compound & symmetry & system & theory & energy relative to the unstrained cell [meV/atom] & mean in-plane stress, positive in tension [GPa] \\
\hline
rhombohedral CdZn$_{3}$S$_{2}$Se$_{2}$ & R3m, No. 160 & ε$_{biax}$ = +2.4% in the (11$\bar{2}$0) plane, all other strains zero & r2SCAN+D3(BJ) & 12.30 & 3.520 \\